crystal	case	theory	remark	interaction energy (0.3 Å apart) [eV]	interaction energy (0.35 Å apart) [eV]	interaction energy (0.4 Å apart) [eV]	interaction energy (0.45 Å apart) [eV]	interaction energy (0.5 Å apart) [eV]	interaction energy (0.6 Å apart) [eV]
an isolated pair of neutral Se and Nb atoms	lowest electronic state found, relative to the separate atoms	scalar-relativistic ωB97M-V	not checked against measurements	8803.2	5905.1	4094.9	2962.3	2175.0	1151.2